Computed values

CuSr, (112̄0)-oriented slab, about 8 Å thick, with Au for the outermost Cu by HSE06 (remark: doubtful: this k-mesh is coarse for a metal) → work function 2.9 eV
Co₄WTi₅ (110) surface in P4/mmm, No. 123, 6.4 Å film by HISS → work function 4.6 eV
Ni₅Rh₄Cr₄ (110) surface in I4/m, No. 87, 19.4 Å film by r2SCAN → work function 4.2 eV
Mo₅Nb (010) surface in C2/m, No. 12, 6.7 Å film by HSE06 → work function 4.7 eV